Simulation summary

Au2Hg in Cmcm, slab: large; RPBE (remark: −3.04 eV on another face); DFT-RPBE adsorption energy of OH relative to that of OOH -3.32 eV
Pd5Se2 in C2/c; RPBE; DFT-RPBE adsorption energy of OH relative to that of OOH -3.21 eV